| Compound | Space group | System | Functional | Remark | Result |
|---|---|---|---|---|---|
| amorphous In-Ga-Zn oxide (In:Ga:Zn = 1:3:2) | - | In atom (neighbours O at 2.05, 2.10 and 2.20 Å; H at 1.79 and 1.99 Å; nearest metal Zn at 3.08 Å; 1.58 Å from the defect) at an O vacancy holding two H (charge 0; as two H on metals; the missing O was bonded to 2 In, 1 Ga and 1 Zn; nearest metals In at 1.6 Å, Ga at 1.8 Å, Zn at 2.7 Å, In at 3.3 Å and Ga at 3.8 Å) | r2SCAN ΔSCF | not checked against measurements; a learned potential made the glass; the structure isn't a minimum in HSE06; includes a lasting rearrangement of the glass | In 3d core-level shift (CLS) from the mean In binding energy in the pristine film 0.24 eV |
| initially bare amorphous InGaZnO4, after adsorbing 6.0 HBr per nm² | - | removal of one surface atom as ZnBr2(g), 1.16 nm² cell | rev-vdW-DF2//r2SCAN+rVV10 | not checked against measurements; a rebuilt layer, which a real surface needn't reach; an upper bound; one patch of a glass that a learned potential made | removal energy at the easiest site found, with any ligands taken from the surface 1.71 eV |
| amorphous Si3N4 with 4.3 NH2 and 4.3 NH per nm², carrying the product of N-H* + WF6 → N-WF5* + HF | - | reaction WF5* + H2 → WHF4* + HF, 1.16 nm² cell | optB88-vdW//r2SCAN+rVV10 | not checked against measurements; its edge-sharing tetrahedra may be unusually reactive; one patch of a glass that a learned potential made; the precursor's own reaction is doubtful; the products lie above the transition state; the slab has a lower form | activation barrier relative to the adsorbed state 0.96 eV; energy of the transition state with respect to the separated reactants 0.85 eV |
| alpha-quartz silica | P3<sub>2</sub>21, trigonal | complex formed by an O vacancy and a F-for-O substitution, charge +1, atom: O with 2 Si at 1.60 to 1.65 Å, 2.4 Å from the defect | HSE06 ΔSCF on r2SCAN geometries | such values missed their lab check | O 1s binding energy shift with respect to the pristine bulk 1.26 eV |
| CoAl | Pm-3m | - | RPBE on rescaled PBEsol geometries | not checked against measurements | bulk ballistic conductance per unit area along [1-21] at 300 K 0.429 ×10¹⁵ S/m² |
| gas-phase reaction Zr(N(CH3)2)4 → ZrH(N(CH3)2)3 + CH3NCH2 | - | - | PBE0-D3(BJ) | the same calculation in ωB97M-V missed its lab check on main-group barriers; the saddle lies below the separated products | activation enthalpy at 298 K (one step) 176.8 kJ/mol; activation entropy at 298 K and 1 bar (one step) -25 J/(mol K) |
| gaseous ZrCl2(OMe)2⁻ | - | doublet, anion of: dichlorodimethoxozirconium | ωB97X-D3(BJ) | - | minimum center–ligand bond length r(Zr–Cl) 2.469 Å; longest center-to-ligand Zr–Cl distance 2.493 Å; Zr–O interatomic distance (central atom to ligand) 1.978 Å; angle subtended at Zr by two Cl atoms 148 deg; smallest ∠(Cl–Zr–O) 89 deg; maximum bond angle θ(Cl-Zr-O) 99 deg |
| TaAs | I41md | free-standing 1.17 nm thick (001) film, 8 atomic layers, unlike faces with the top one Ta-terminated, 300 K, current along the less conductive in-plane <100> axis, by projection on atomic spheres | r2SCAN | a lower magnetic state may have been missed; magnetic here, unlike the bulk, perhaps spuriously | layer-resolved ballistic conductance fraction (layer 7 from the top, Ta plane) 11.7 %; layer-resolved ballistic conductance fraction (layer 8 from the top, As plane) 12.3 % |
| non-crystalline In–Ga–Zn oxide with [In]:[Ga]:[Zn] = 5:1:6 | - | O atom (bonded to 2 In and 2 Zn; 3.75 Å from the defect) at an O vacancy (charge 0; the missing O was bonded to 1 In and 3 Zn; nearest metals In at 1.5 Å, Zn at 1.8 Å, Zn at 1.9 Å, Zn at 2.6 Å and Zn at 3.0 Å) | r2SCAN | such values missed their lab check; a learned potential made the glass | ¹⁷O QCC (C_Q) -2.19 MHz; asymmetry parameter of the nuclear quadrupole interaction 0.49 |
| CH<sub>3</sub>CO* → CH<sub>3</sub>C* + O* on Cu(111) | - | - | harmonic transition-state theory on optB88-vdW//rev-vdW-DF2 | the same calculation in rev-vdW-DF2 missed its lab check on barriers | log10 of the forward rate constant in s⁻¹ at 200 °C -5.8; log10 of the forward rate constant in s⁻¹ at 300 °C -2.7; log10 of the forward rate constant in s⁻¹ at 400 °C -0.6; log10 of the site-normalized backward rate constant in s⁻¹ at unit coverages, 300 °C 5.7 |
| (100)-oriented 180° domain boundary in polar orthorhombic HfO<sub>2</sub>, space group Pca2_1 | - | tetragonal pattern unchanged across the wall, polar layers staggered by half a cell, nonpolar axes a and b strained by -1.5% and 0%, respectively | r2SCAN+rVV10 | not checked against measurements | σ<sub>DW</sub> 527.3 mJ/m²; rigid-wall hopping barrier for one step, O staying in its cation tetrahedron 10.6 mJ/m²; 0 K critical field E<sub>c</sub> for uniform domain wall translation without oxygen leaving its cation tetrahedron 1.2 MV/cm; difference in polarization between the two sides of the wall, O staying in its cation tetrahedron 112.6 μC/cm²; dilation across the domain wall 9 pm |
| non-crystalline In–Ga–Zn oxide with [In]:[Ga]:[Zn] = 5:1:3 | - | In atom (bonded to 6 O; 3.71 Å from the defect) at an O vacancy holding one H (charge +1; as H on metal; the missing O was bonded to 3 In and 1 Zn; nearest metals In at 2.0 Å, In at 2.2 Å, Zn at 2.2 Å, In at 2.7 Å and In at 3.5 Å) | r2SCAN | not checked against measurements; a learned potential made the glass; without the cell's charged background, about 0.2 eV higher per unit of positive charge; with the core hole its sign may differ | initial-state In 1s core-level shift (CLS) from the mean In binding energy in the defect-free film -0.14 eV; initial-state ΔBE(In 1s) vs. the same atom without the defect -0.04 eV |